With PBE, we obtain for cubic Co7Ni (#229) an enthalpy of formation of 0.1 eV atom⁻¹.
Calculations on monoclinic Li3GaAl2O6 (#12) with r2SCAN yield an enthalpy of formation of -2.7 eV atom⁻¹.
With r2SCAN+rVV10, we obtain for tetragonal AuPSe4 (#132) an enthalpy of formation of 0.0 eV atom⁻¹.
With HSE06, we obtain for Lu3InSe6 (P21/m) a calculated band gap of 1.6 eV.
With r2SCAN+rVV10, we obtain for orthorhombic Tl2AgCuTe2 (#31) a net magnetization of 0.0 μB/atom.
With r2SCAN+D4, we obtain for triclinic S2O3F4 (#1) an enthalpy of formation of -1.6 eV atom⁻¹.
With r2SCAN+rVV10, we obtain for RbSc2HTe2 (P4/mmm) an enthalpy of formation of -1.2 eV atom⁻¹.
With HSEsol, we obtain for triclinic CsPb2InSe6 (#1) an average volume per atom of 33 Å^3/atom.
Calculations on hexagonal RbLiCrO4 (#173) with r2SCAN+rVV10 yield a ρ_calc of 3.10 g/cm3, an E_compound − E_competing phases of -5 meV atom⁻¹ and a cohesive energy (E_coh) of 4.69 eV atom⁻¹.
Calculations on EuTa4C2N3 (P63mc) with r2SCAN yield a largest site-resolved magnetic moment of 6.51 μ_B, a saturation magnetization of 0.00 T, a magnitude of the spin polarization at the Fermi level of 0.0 % and an energy by which FM order is favored over the best competing order of -4 meV per magnetic atom.
With r2SCAN+U, we obtain for cubic RbPtCrF6 (#216) an enthalpy of formation of -2.3 eV atom⁻¹.
Calculations on tetragonal ScCoSi (#129) with r2SCAN yield a bulk elastic modulus of 127 GPa.